Simulation summary

Q: What does DFT (r2SCAN) give for In₂₃Sc₈Sr [P4/mmm]?
A: The formation energy from the elements is -0.4 eV atom⁻¹.

Q: What does DFT (r2SCAN) give for ZrCoSi [Pnma]?
A: The formation energy from the elements is -0.8 eV atom⁻¹.